We ran r2SCAN+rVV10 on the reaction AlMe2(OiPr) → AlMe(OiPr)* + Me* (dissociative adsorption) on bare monoclinic-phase HfO2(-111) (A_cell = 1.31 nm²) (remark: charges from the smooth valence density) and found that its Bader charge of the reacting Hf atom at the transition state is 2.62 e, its Bader charge of the reacting O atom at the transition state is -1.42 e, its Bader charge of the reacting Al atom at the transition state is 2.41 e and its Bader charge of the reacting C atom at the transition state is -0.55 e.